DFT results

We ran DD-PBE0 on HSE06 geometries on Zn at an interstitial site in zinc-blende SiGe (an ordered alloy, charge +1, spin 1/2, about Td symmetry, nucleus: Si with 4 Ge at 2.41 to 2.47 Å and 1 Zn at 2.50 Å, 2.5 Å from the atom with the most spin, mean of 4 alike) and found that its Voronoi atomic spin population ρ is 0.024 electrons.
When F at an interstitial site adjacent to a Cl atom occupying a C lattice site in 4H-SiC in P63mc, #186 (4H polytype, charge +1, spin 1/2, on the hexagonal site of C, about C1 symmetry, nucleus: Si with 3 C at 1.83 to 1.84 Å, 1 Cl at 2.55 Å and 1 Si at 2.63 Å, with the most spin) is calculated with r2SCAN on HSE06 geometries, the Voronoi atomic spin population ρ is 0.311 electrons.
When a Na atom occupying a Mg lattice site adjacent to a Ga atom occupying a Mg lattice site in rock-salt MgO (charge -1, spin 1/2, about C2v symmetry, nucleus: Ga with 6 O at 2.08 to 2.29 Å, part of the defect and with the most spin) is calculated with r2SCAN on HSE06 geometries (remark: this charge is never the stable one), the Voronoi atomic spin population ρ is 0.384 electrons.
When Co on Hf's site in HfSiO4 in I41/amd (charge 0, spin 5/2, about Cs symmetry, nucleus: O with 1 Si at 1.63 Å, 1 Co at 1.98 Å and 1 Hf at 2.23 Å, 1.98 Å from the atom with the most spin) is calculated with r2SCAN on HSE06 geometries, the Voronoi atomic spin population ρ is 0.137 electrons.
When a single vacancy adjacent to In on a lattice site in Ge-I (at the measured lattice, charge -2, spin 1/2, about C2h symmetry, nucleus: Ge with 3 Ge at 2.45 to 2.50 Å and 1 In at 2.86 Å, with the most spin, mean of 4 alike) is calculated with r2SCAN on HSE06 geometries (remark: probably depends on the cell's size; sensitive to the k-mesh), the Voronoi atomic spin population ρ is 0.092 electrons.
When Ca on Ga's site next to a vacancy of O in β-Ga2O3 in C2/m (charge +3, spin 1, on the Ga site with 4 O at a mean 1.84 Å and the O site with 3 Ga at a mean 1.91 Å, about C1 symmetry, nucleus: Ga with 6 O at 1.92 to 2.07 Å, 2.07 Å from the atom with the most spin, mean of 2 alike) is calculated with DD-PBE0 on HSE06 geometries, the Voronoi atomic spin population ρ is -0.006 electrons.
When H at an interstitial site adjacent to a N atom occupying an O lattice site in ferroelectric orthorhombic HfO2 (charge +1, spin 1/2, on the O site with 3 Hf at a mean 2.10 Å, about C1 symmetry, nucleus: Hf with 6 O at 2.05 to 2.20 Å, 1 N at 2.13 Å and 1 H at 2.56 Å, 2.13 Å from the atom with the most spin) is calculated with DD-PBE0 on HSE06 geometries (remark: this charge is never the stable one; the electron may be partly the host's own), the Voronoi atomic spin population ρ is -0.006 electrons.
When F on O's site next to Y on Zr's site in ZrSiO4 in I41/amd (charge +1, spin 1/2, about C1 symmetry, nucleus: F with 1 Si at 1.66 Å, 1 Y at 2.34 Å and 1 Zr at 2.57 Å, part of the defect, 3.02 Å from the atom with the most spin) is calculated with PBEsol on HSE06 geometries, the Voronoi atomic spin population ρ is 0.002 electrons.